Computed values

Q: What does scalar-relativistic CCSD(T) give for an isolated Sr⁰–Lu⁰ atom pair (most stable electronic state found, E = 0 for the dissociated atoms) (remark: not checked against measurements)?
A: The interaction energy ΔE_int at 1.8 Å is 11.61 eV and the interaction energy ΔE_int at 2 Å is 6.288 eV.

Task: estimate the scalar-relativistic PBE0 result for an isolated As⁰–Sn⁰ atom pair (most stable electronic state found, E = 0 for the dissociated atoms) (remark: not checked against measurements).
Answer: interaction energy ΔE_int at 0.3 Å 9935.8 eV, interaction energy ΔE_int at 0.35 Å 6705.6 eV, interaction energy ΔE_int at 0.4 Å 4744.7 eV, interaction energy ΔE_int at 0.45 Å 3348.4 eV, interaction energy ΔE_int at 0.5 Å 2397.2 eV and interaction energy ΔE_int at 0.6 Å 1335.0 eV

Q: What does scalar-relativistic ωB97M-V give for an isolated pair of neutral V and As atoms (lowest electronic state found, relative to the separate atoms) (remark: not checked against measurements)?
A: The interaction energy ΔE_int at 2 Å is -1.467 eV.

Q: What does scalar-relativistic r2SCAN give for an isolated Cr⁰–Kr⁰ atom pair (most stable electronic state found, E = 0 for the dissociated atoms) (remark: not checked against measurements)?
A: The interaction energy ΔE_int at 1.2 Å is 54.03 eV, the interaction energy ΔE_int at 1.3 Å is 36.38 eV, the interaction energy ΔE_int at 1.4 Å is 24.75 eV, the interaction energy ΔE_int at 1.5 Å is 16.95 eV, the interaction energy ΔE_int at 1.6 Å is 11.68 eV and the interaction energy ΔE_int at 1.8 Å is 5.718 eV.

Q: What does scalar-relativistic MP2 give for an isolated N⁰–Cl⁰ atom pair (most stable electronic state found, E = 0 for the dissociated atoms) (remark: not checked against measurements)?
A: The interaction energy ΔE_int at 0.1 Å is 8947.7 eV, the interaction energy ΔE_int at 0.125 Å is 6292.2 eV, the interaction energy ΔE_int at 0.15 Å is 4660.6 eV, the interaction energy ΔE_int at 0.2 Å is 2804.3 eV, the interaction energy ΔE_int at 0.25 Å is 1793.4 eV and the interaction energy ΔE_int at 0.3 Å is 1191.3 eV.

Task: estimate the scalar-relativistic ωB97M-V result for an isolated K⁰–Sb⁰ atom pair (most stable electronic state found, E = 0 for the dissociated atoms) (remark: not checked against measurements).
Answer: interaction energy ΔE_int at 0.25 Å 10034.7 eV, interaction energy ΔE_int at 0.3 Å 6633.0 eV, interaction energy ΔE_int at 0.35 Å 4476.6 eV, interaction energy ΔE_int at 0.4 Å 3146.7 eV, interaction energy ΔE_int at 0.45 Å 2288.8 eV and interaction energy ΔE_int at 0.5 Å 1716.3 eV

Q: What does scalar-relativistic Hartree-Fock give for an isolated Zn⁰–Pb⁰ atom pair (most stable electronic state found, E = 0 for the dissociated atoms) (remark: not checked against measurements; lacks spin-orbit coupling, which matters here)?
A: The interaction energy ΔE_int at 1.8 Å is 7.094 eV, the interaction energy ΔE_int at 2 Å is 3.073 eV, the interaction energy ΔE_int at 2.2 Å is 1.197 eV and the interaction energy ΔE_int at 2.4 Å is 0.340 eV.

Q: What does scalar-relativistic MP2 give for an isolated Ar⁰–Ba⁰ atom pair (most stable electronic state found, E = 0 for the dissociated atoms) (remark: not checked against measurements)?
A: The interaction energy ΔE_int at 0.9 Å is 273.1 eV, the interaction energy ΔE_int at 1 Å is 191.3 eV, the interaction energy ΔE_int at 1.1 Å is 134.7 eV, the interaction energy ΔE_int at 1.2 Å is 94.41 eV, the interaction energy ΔE_int at 1.3 Å is 67.12 eV and the interaction energy ΔE_int at 1.4 Å is 48.62 eV.

Q: What does scalar-relativistic r2SCAN give for an isolated Se⁰–Nb⁰ atom pair (most stable electronic state found, E = 0 for the dissociated atoms) (remark: not checked against measurements)?
A: The interaction energy ΔE_int at 0.3 Å is 8803.4 eV, the interaction energy ΔE_int at 0.35 Å is 5904.9 eV, the interaction energy ΔE_int at 0.4 Å is 4094.6 eV, the interaction energy ΔE_int at 0.45 Å is 2961.6 eV, the interaction energy ΔE_int at 0.5 Å is 2174.1 eV and the interaction energy ΔE_int at 0.6 Å is 1150.7 eV.

Q: What does scalar-relativistic CCSD(T) give for an isolated pair of neutral As and Ba atoms (lowest electronic state found, relative to the separate atoms) (remark: not checked against measurements; less sure, as one determinant describes the pair poorly)?
A: The interaction energy ΔE_int at 1.6 Å is 21.71 eV.

Q: What does scalar-relativistic Hartree-Fock give for an isolated Ge⁰–Lu⁰ atom pair (most stable electronic state found, E = 0 for the dissociated atoms) (remark: not checked against measurements)?
A: The interaction energy ΔE_int at 2.4 Å is -1.304 eV.

Q: What does scalar-relativistic PBE0 give for an isolated Nb⁰–Ag⁰ atom pair (most stable electronic state found, E = 0 for the dissociated atoms) (remark: not checked against measurements)?
A: The interaction energy ΔE_int at 0.3 Å is 11299.2 eV, the interaction energy ΔE_int at 0.35 Å is 7763.3 eV, the interaction energy ΔE_int at 0.4 Å is 5379.4 eV, the interaction energy ΔE_int at 0.45 Å is 3803.8 eV, the interaction energy ΔE_int at 0.5 Å is 2781.8 eV and the interaction energy ΔE_int at 0.6 Å is 1593.2 eV.

Q: What does scalar-relativistic ωB97M-V give for an isolated Ne⁰–P⁰ atom pair (most stable electronic state found, E = 0 for the dissociated atoms) (remark: not checked against measurements)?
A: The interaction energy ΔE_int at 0.1 Å is 11159.4 eV, the interaction energy ΔE_int at 0.125 Å is 7837.6 eV, the interaction energy ΔE_int at 0.15 Å is 5792.3 eV, the interaction energy ΔE_int at 0.2 Å is 3447.0 eV, the interaction energy ΔE_int at 0.25 Å is 2179.7 eV and the interaction energy ΔE_int at 0.3 Å is 1442.6 eV.

Task: estimate the scalar-relativistic LDA result for an isolated pair of neutral Be and Pb atoms (lowest electronic state found, relative to the separate atoms) (remark: not checked against measurements; lacks spin-orbit coupling, which matters here).
Answer: interaction energy ΔE_int at 0.8 Å 123.3 eV, interaction energy ΔE_int at 0.9 Å 78.06 eV, interaction energy ΔE_int at 1 Å 50.56 eV, interaction energy ΔE_int at 1.1 Å 33.35 eV, interaction energy ΔE_int at 1.2 Å 22.22 eV and interaction energy ΔE_int at 1.3 Å 14.82 eV

Task: estimate the scalar-relativistic Hartree-Fock result for an isolated B⁰–La⁰ atom pair (most stable electronic state found, E = 0 for the dissociated atoms) (remark: not checked against measurements).
Answer: interaction energy ΔE_int at 1 Å 60.54 eV, interaction energy ΔE_int at 1.1 Å 38.93 eV, interaction energy ΔE_int at 1.2 Å 24.81 eV, interaction energy ΔE_int at 1.3 Å 15.83 eV, interaction energy ΔE_int at 1.4 Å 10.17 eV and interaction energy ΔE_int at 1.5 Å 6.549 eV

Task: estimate the scalar-relativistic Hartree-Fock result for an isolated F⁰–Au⁰ atom pair (most stable electronic state found, E = 0 for the dissociated atoms) (remark: not checked against measurements).
Answer: interaction energy ΔE_int at 0.25 Å 6851.2 eV, interaction energy ΔE_int at 0.3 Å 4400.7 eV, interaction energy ΔE_int at 0.35 Å 2946.3 eV, interaction energy ΔE_int at 0.4 Å 2053.9 eV, interaction energy ΔE_int at 0.45 Å 1473.5 eV and interaction energy ΔE_int at 0.5 Å 1073.5 eV